tetragonal Fe₂SrS₄ (I422, no. 97) by DFT-HSE06 → calculated least direct gap 2.71 eV
Cu2Hf2O5 (C2/m) by DFT-r2SCAN → formation energy -2.58 eV per atom
Sr3Ca2O5 (P4/nmm) by DFT-r2SCAN → density 4.42 g/cm³, energy above competing phases 28 meV/atom, cohesive energy 5.42 eV/atom
SrAuSb (P-6m2) by r2SCAN+rVV10 → shear modulus 28 GPa, Young's modulus 73 GPa
YMn4Sn (F-43m) by DFT-r2SCAN → shear modulus 38 GPa, Young's modulus 97 GPa
tetragonal Si₃O₄N₂H₂ (I-42m, no. 121) by r2SCAN+rVV10 → bulk modulus 26 GPa
BaHf15O31 (P1) by DFT-r2SCAN → density 9.72 g/cm³, energy above competing phases 91 meV/atom, cohesive energy 7.64 eV/atom
LaTiN2 (P4/nmm), (102) surface by DFT-PBEsol → surface energy 1.33 J/m²